Q: What does r2SCAN, from the Fermi surface give for TaRu16Si15 (Fm-3m)?
A: The mean free-carrier plasma frequency ωpl is 3.90 eV.

Task: estimate the r2SCAN+rVV10, from the Fermi surface result for ClIrLa (P-3m1).
Answer: mean free-carrier plasma frequency ωpl 0.99 eV